Simulation summary

Pt4NiAl2Ru3 (space group Amm2, orthorhombic); PBEsol; energy of formation -0.34 eV/atom
Ti4TaC5 (space group I4/m); PBEsol; volume 10.1 Å³/atom
TiIrSi (space group Pnma, orthorhombic), -1% uniaxial strain along [001]; r²SCAN; lattice constant a 6.279 Å; lattice constant b 3.871 Å; lattice constant c 7.136 Å; density 10.27 g/cm³; mean distance to the nearest neighbour 2.471 Å; shortest distance from Ti to its first shell of neighbours 2.676 Å
C8H26Al2N4 (space group P-1, triclinic), at 4.5 GPa; evGW@r2SCAN; computed band gap 6.72 eV
Cu2RhAl3 (space group P4/mmm); r2SCAN+rVV10 (remark: doubtful: it includes the strain energy of another functional's geometry); energy of formation -0.53 eV/atom
CoNiCl6 (space group R-3m); LDA; net moment 0.12 μB/atom
Ba3Mn2S6 (space group I4/mmm, tetragonal), spins alternating (100) planes; PBEsol; net moment 0.00 μB/atom
NbMo6 (space group Fmmm); HSE06; volume 15.7 Å³/atom
AlSiO3 (space group P-31m, trigonal); SCAN; computed smallest direct gap 6.240 eV
LiBSe2 (space group I-42d, tetragonal); rSCAN; hole mass (harmonic mean over directions) 0.388 m_e; median energy of the optical transitions 6.348 eV
wurtzite aluminum nitride, +3.38% shear strain between [11-20] and [1-100]; CHGNet 0.3.0 (machine-learned potential); energy relative to the unstrained cell 2.684 meV/atom; shear stress 2.461 GPa
IrCo3CuAl3 (space group P4mm, tetragonal); HSE06 (remark: doubtful: it includes the strain energy of another functional's geometry); energy of formation -0.46 eV/atom